DFT results

SnSi2Ge3 (P3m1, trigonal), In substituting for Si (site 2 of 2), 1-in-8 replacement
functional: GGA-PBE
density of states within about 0.4 eV of the Fermi energy: 0.140 states/eV per atom

CdBiS2Br (C2/m)
functional: LDA
remark: doubtful: it includes the strain energy of another functional's geometry
E_form: -0.71 eV per atom

ScTaS6 (Pm)
functional: r²SCAN+D3(BJ)
V/N: 19.4 Å3/atom

WMoO5(0 1 0) slab (Amm2, orthorhombic), film thickness 5.6 Å
functional: r²SCAN
WF: 3.57 eV

In6Al (C2/m), neutral In interstitial, 35-atom cell, Al-rich
functional: LDA
remark: doubtful: it includes the strain energy of another functional's geometry
energy of formation: -0.42 eV

LuAlO3 (R3c)
functional: LDA
remark: doubtful: it includes the strain energy of another functional's geometry
E_form: -3.61 eV per atom

Cs2ZnCl4 (P21/m, monoclinic)
functional: PET-OMat-S (machine-learned potential)
Debye temperature (elastic): 104.7 K

Pd4Si3Ge (Pm, monoclinic)
functional: GGA-PBEsol
E_form: -0.59 eV per atom

Ga2TeSe (R3m), sheet, 1 layer
functional: r²SCAN+D3(BJ)
mean nearest-neighbour (NN) spacing: 2.497 angstrom
height difference Δz between the highest and lowest atoms: 4.844 angstrom
lattice constant a: 3.917 angstrom

Co(1 1 0) slab (Fm-3m, cubic), film thickness 8.6 Å
functional: WC
density of states within about 0.2 eV of the Fermi energy: 1.117 states/eV per atom
spin polarization ratio near the Fermi energy: -69.93 %
largest on-site spin moment: 1.832 μB

TaSSe (P63mc, hexagonal)
functional: LDA
density of states within about 0.2 eV of the Fermi energy: 0.763 states/eV per atom

2H-WSe2, neutral antisite Se on the W sublattice, biaxially strained by +1% in the (0001) plane, supercell of 24 atoms, selenium-rich
functional: PBE+D3(BJ)
energy of formation: 2.95 eV

AlB3N4, sheet
functional: rSCAN
electron affinity χ: 1.26 eV

Al3GaP3As (Cm, monoclinic)
functional: GFN1-xTB (tight binding)
maximum zone-centre phonon frequency ω_max of the modelled cell: 396.1 cm-1

rocksalt TaC
functional: GGA-PBEsol
density of states within about 0.2 eV of the Fermi energy: 0.317 states/eV per atom
mean Fermi velocity ⟨vF⟩: 9.634 10⁵ m/s

K2TaNbO6 (P4/mmm, tetragonal), neutral O vacancy (next to 2 Nb), 30-atom supercell
functional: GGA-PBEsol
remark: doubtful
net spin magnetisation per cell: 0.412 μB
largest on-site spin moment: 0.069 μB